Compound; Symmetry; Method; Remark; Surface energy [J m-2]
BCu₈Ga₇O₁₆(111); P1; r2SCAN; may be polar; 0.73